Simulation summary

r2SCAN meta-GGA run on monoclinic Pb2AlUS6 (space group P2_1/c, No. 14) finished: sizes of spin moments (with spin-orbit coupling, U) = 1.08 μB
r2SCAN meta-GGA run on G-phase Ti6Ni7Al16 finished: wavelength (dip in reflectance) = 400 nm, reflectance (dip in reflectance) = 42 %